DFT results

r2SCAN+rVV10 predicts that a gain peak (mostly the antisymmetric C-H stretch of CH3 bonded to Si) in the infrared difference spectrum (after less before, reacting groups only, field normal to the surface, 20 cm-1 line width) of the step N-H* + SiMe3(NMe2) → N-SiMe3* + HNMe2 on α-cristobalite SiO2(101) with 4.9 NH2 per nm² (1.6 nm² cell) (remark: not checked against measurements; one of several forms of this termination; the product may have lower forms) has an IR intensity gain per cell, expressed as a single line of equal peak height of 22 km/mol. r2SCAN+rVV10 gives a gain peak (mostly the antisymmetric stretch of H bonded to two Si) in the infrared difference spectrum (after less before, reacting groups only, field normal to the surface, 20 cm-1 line width) of the step Si2H5* → SiH* + SiH4(g) (at two bonded surface atoms (Si-Si2H5 and Si-H)) on Si(110) slab with H atoms on the remaining surface sites (1.3 nm² cell) (remark: not checked against measurements; this method's intensities are noisy on Si and Ge, and weak ones by twofold or more; the product may have lower forms) an IR intensity gain per cell, expressed as a single line of equal peak height of 15 km/mol.